DD-PBE0 on HSE06 geometries run on rutile TiO2 in P42/mnm, Ta on Ti's site, charge 0, spin 1/2, about C2v symmetry, nucleus: Ti with 6 O at 1.93 to 2.00 Å, 3.56 Å from the atom with the most spin, mean of 2 alike (remark: hardly checked against measurements for such a metal; the defect's images may have set the spin's place; the orbital term is left out, and may be large) finished: axial ⁴⁷Ti hyperfine coupling b (A∥ = a + 2b) = -0.43 MHz